DFT results

With DFT (r2SCAN), we obtain for Zr$_{4}$C$_{3}$O [Pm$\bar{3}$m, #221] a density of 6.78 g/cm³, an energy above competing phases of 42 meV/atom, a cohesive energy of 7.55 eV/atom and a states at Fermi level of 0.24 per eV per atom. With DFT (r2SCAN), we obtain for iridium monoboride (IrB) [P$\bar{6}$m2, #187] a density of 15.67 g/cm³, an energy above competing phases of 46 meV/atom, a cohesive energy of 6.87 eV/atom and a states at Fermi level of 0.41 per eV per atom. Experimentally, ZrSnTe (P4/nmm) has a density of 7.826 g/cm³ (tetragonal, calculated from X-ray cell). Calculations on ZrSnTe [P4/nmm, #129] with rev-vdW-DF2 yield a density of 7.68 g/cm³, an energy above competing phases of -52 meV/atom and a states at Fermi level of 0.24 per eV per atom. Calculations on Sc$_{2}$ZrS$_{4}$ [Cmmm, #65] with DFT (r2SCAN) yield a density of 3.70 g/cm³, an energy above competing phases of 26 meV/atom, a cohesive energy of 5.73 eV/atom and a states at Fermi level of 0.45 per eV per atom. With rev-vdW-DF2, we obtain for Hg$_{5}$O$_{3}$ [C2, #5] a density of 11.49 g/cm³ and an energy above competing phases of 20 meV/atom. Calculations on TlBiS2 [R3m] with optB86b-vdW yield a density of 7.29 g/cm³. With r²SCAN+rVV10, we obtain for AgPbCl$_{3}$ [R3c, #161] a density of 5.17 g/cm³, an energy above competing phases of 51 meV/atom and a cohesive energy of 3.14 eV/atom. Calculations on K$_{5}$BP$_{2}$Cl$_{2}$ [Cmmm, #65] with r²SCAN+rVV10 yield a density of 1.85 g/cm³, an energy above competing phases of 55 meV/atom and a cohesive energy of 3.25 eV/atom. Calculations on BaZn$_{2}$N$_{2}$ [P$\bar{3}$m1, #164] with DFT (r2SCAN) yield a density of 6.71 g/cm³, an energy above competing phases of 133 meV/atom and a cohesive energy of 3.21 eV/atom. Calculations on YZrGe2 [Amm2] with DFT-PBE yield a density of 6.50 g/cm³, an energy above competing phases of 44 meV/atom, a cohesive energy of 5.28 eV/atom and a states at Fermi level of 0.40 per eV per atom. Calculations on LiSbS$_{2}$ [C2/c, #15] with r²SCAN+rVV10 yield a density of 3.81 g/cm³, an energy above competing phases of 10 meV/atom and a cohesive energy of 3.43 eV/atom. With DFT (r2SCAN), we obtain for HfTi$_{2}$Os$_{3}$ [P4/mmm, #123] a density of 15.13 g/cm³, an energy above competing phases of 29 meV/atom, a cohesive energy of 7.45 eV/atom and a states at Fermi level of 0.14 per eV per atom. Calculations on CaIr$_{2}$Si$_{2}$ [I4/mmm, #139] with DFT-PBEsol yield a density of 9.71 g/cm³ and a states at Fermi level of 0.28 per eV per atom. With DFT (r2SCAN), we obtain for Ta$_{3}$W$_{2}$Rh$_{3}$Si$_{4}$ [Pm, #6] a density of 12.60 g/cm³, a cohesive energy of 6.85 eV/atom and a states at Fermi level of 0.329 per eV per atom. Calculations on RbTlSb$_{2}$Te$_{4}$ [R$\bar{3}$m, #166] with r²SCAN+rVV10 yield a density of 6.17 g/cm³, an energy above competing phases of 1 meV/atom and a cohesive energy of 2.77 eV/atom. Calculations on NaCa3SiSb [Pmc21] with DFT (r2SCAN) yield a density of 2.85 g/cm³, an energy above competing phases of 63 meV/atom and a cohesive energy of 3.14 eV/atom. With r²SCAN+rVV10, we obtain for Bi$_{2}$OS$_{2}$ [P4/nmm, #129] a density of 7.63 g/cm³, an energy above competing phases of -5 meV/atom and a cohesive energy of 3.61 eV/atom. With DFT (r2SCAN), we obtain for Th$_{2}$CN [P4/mmm, #123] a density of 11.06 g/cm³, an energy above competing phases of 8 meV/atom, a cohesive energy of 7.17 eV/atom and a states at Fermi level of 0.41 per eV per atom. With DFT (r2SCAN), we obtain for Na$_{3}$Y(BO$_{3}$)$_{2}$ [P2$_{1}$/c, #14] a density of 3.15 g/cm³, an energy above competing phases of -17 meV/atom and a cohesive energy of 5.76 eV/atom. With optB86b-vdW, we obtain for CuAuI2 [Pccm] a density of 7.29 g/cm³ and an energy above competing phases of 117 meV/atom. Calculations on La$_{2}$Ru$_{2}$I [P6$_{3}$/mmc, #194] with DFT-PBEsol yield a density of 7.26 g/cm³ and a states at Fermi level of 1.07 per eV per atom. With DFT (r2SCAN), we obtain for Ba$_{2}$TlBi [Cmcm, #63] (no spin) a density of 6.12 g/cm³, a cohesive energy of 2.85 eV/atom and a states at Fermi level of 0.86 per eV per atom. Calculations on 1T-germanium ditelluride with r²SCAN+D4 yield a density of 6.35 g/cm³ and a states at Fermi level of 0.61 per eV per atom. In experiments on InI (Cmcm), the density is 5.31 g/cm³ (orthorhombic, 298 K). Calculations on indium monoiodide (InI) [Cmcm, #63] with rev-vdW-DF2 yield a density of 5.43 g/cm³ and an energy above competing phases of -90 meV/atom.